[r2SCAN + spin-orbit coupling] CsKMg2P2 in P4mm, tetragonal: energy separation of the spin-split valence bands = 0.00 meV, spin-orbit-induced spin splitting in the conduction band = 0.00 meV, linear spin-splitting coefficient of the conduction band = 0.09 eV Å
[r2SCAN] Nb12RhAu3 in Pmmm, orthorhombic: lightness in the CIE L*a*b* color space = 85, color coordinate a* = -1, b* = -1, metric chroma C*ab = 1
[r2SCAN+rVV10] Fr5CuPoO2 in P4/mmm, tetragonal: mean Bader charge on francium atoms = 0.74 e, mean Bader charge on copper atoms = 0.33 e, mean Bader charge on polonium atoms = -1.37 e, mean Bader charge on oxygen atoms = -1.34 e
[r2SCAN] TaNiRhZn in F-43m, cubic: density of states at the Fermi energy = 0.21 per eV per atom